First-principles data

orthorhombic Cd6 Se1 Te5 (No. 23) by BEEF-vdW (remark: doubtful: it includes the strain energy of another functional's geometry) => ΔH_mix relative to CdTe (P3121) and CdSe (P3121) 5.248 meV atom⁻¹